Computed values

Q: What does r2SCAN give for Zr3Nb2Ge3B [P-1]?
A: The enthalpy of formation is -0.78 eV per atom.